DFT results

Pt₅SSe₄Te₅ in P3m1, point defect Br_{Se} (site 4 of 4), 1/12 substitution / SOGGA11 (remark: doubtful: it includes the strain energy of another functional's geometry) / energy of substitution: 1.23 eV
Ag₅In in R32, point defect Cd_{In}, 1/4 substitution / SevenNet-l3i5 (machine-learned potential) / energy of substitution: 0.03 eV
CaRuZn in C2/m, point defect Mg_{Ca}, 1/12 substitution / SG4 (remark: doubtful: it includes the strain energy of another functional's geometry) / energy of substitution: 0.09 eV
NiCu7Zn4 in P-1, Fe substituting for Cu (next to 7 Cu, 2 Ni and 3 Zn), 1 in 14 / r2SCAN+rVV10 (remark: doubtful: it includes the strain energy of another functional's geometry) / energy of substitution: 0.43 eV
Heusler HfCo₂Al, point defect Zr_{Hf}, 1/8 substitution / DFT (PBEsol) / energy of substitution: 0.16 eV
ZrAgZn₂ in Fm-3m, point defect Mg_{Zn}, 1/16 substitution / PET-OMAD-S (machine-learned potential) / energy of substitution: 0.59 eV
Ti₂PtNiGe₂ in P-4m2, point defect Bi_{Ge}, 1/8 substitution / PET-OMat-S (machine-learned potential) / energy of substitution: 1.37 eV
Y₆SiS₅ in C2/m, point defect In_{Y} (site 1 of 2), 1/18 substitution / optPBE-vdW (remark: doubtful: it includes the strain energy of another functional's geometry) / energy of substitution: 3.11 eV
BaSnO₃ in Imma, point defect Rb_{Ba}, 1/6 substitution / optB88-vdW (remark: doubtful: it includes the strain energy of another functional's geometry) / energy of substitution: 4.66 eV
Mo₃Rh₅ in Amm2, point defect Mn_{Mo} (site 3 of 3), 1/12 substitution / PET-OMat-S (machine-learned potential) / energy of substitution: 0.24 eV
CuAuO₂ in P6₃/mmc, point defect N_{O}, 1/16 substitution / MACE-MPA-0 (machine-learned potential) / energy of substitution: 2.58 eV
Y₄C₅ in Pbam, point defect P_{C} (site 1 of 3), 1/20 substitution / AM05 (remark: doubtful: it includes the strain energy of another functional's geometry) / energy of substitution: -1.93 eV